NbVN2 (P3m1), +0.5% biaxial strain in the (0001) plane
functional: DFT (PBE)
volume: 9.9 Å^3/atom

monoclinic In5AlSb6 (Cm)
functional: PET-OMat-S (machine-learned potential)
volume: 35.4 Å^3/atom